Calculated properties

DFT-PBEsol gives MnRuPt3Ni3 in P4mm a net spin moment of 0.9 μB per atom.
DFT-PBEsol gives Li2YBiS4 in C2/m (remark: without LO-TO splitting) an ω_max(Γ) of 288 cm⁻¹.
DFT-PBE gives K2PtC2 in P-3m1 (ε_[11-20] = +3%, uniaxial) a calculated minimum vertical band gap of 0.910 eV.
DFT (LDA) gives Hf2ZrS6 in P-3m1 (shear strain of +4.5% between the [11-20] and [1-100] directions) an average electron effective mass of 0.47 m0.